| formula | space group | case | theory | result |
|---|---|---|---|---|
| Zr3RhGa5 | P-62m | - | PET-OMat-S (machine-learned potential) | bulk modulus 118 GPa |
| AuGaS2 | R-3m | - | r2SCAN meta-GGA | formation energy -0.52 eV/atom |
| epsilon-Co3N | - | ε = +1.5% along [0001], all other strain components zero | PBEsol+DMFT | largest lasting moment of a d shell in the paramagnet 0.597 μB; largest instantaneous moment of a d shell 1.585 μB; mass enhancement of the quasiparticles 2.215 |
| Te2Se | R3m | -3% biaxial strain parallel to (0001) | rev-vdW-DF2 | energy relative to the unstrained cell 13.27 meV/atom; mean in-plane stress, positive in tension -2.400 GPa |